Task: estimate the LC-ωPBE-D3(BJ)/SMD//B3LYP-D4 result for the aqueous oxidation of the Si-Sb bond of SiH2(OH)-SbH2 (a cluster model of antimony-doped silicon) by H2O2 (3 further explicit waters, etchant at 1 mol/L, multistep oxidation) (remark: this method missed its lab check; in ωB97M-V/SMD it lies below a neighboring minimum, so is no barrier from that side).
Answer: activation free energy ΔG‡ from the isolated reactants to TS1 at 25 °C (H transfer with formation of the Si-O bond) 76.5 kJ/mol

Q: What does PBE0-D3(BJ)/SMD//B3LYP-D4 give for Ge-Si bond oxidation in SiGe (modeled as a Ge(GeH3)2(OH)-SiH3 cluster) by peracetic acid (PAA) in aqueous solution (3 further explicit waters, etchant at 1 mol/L, multistep oxidation) (remark: this method missed its lab check; the vibrations don't confirm a saddle)?
A: The Gibbs energy of activation Δ‡G for TS1 measured from the isolated reactants (formation of the Si-O bond, 25 °C) is 71.4 kJ/mol.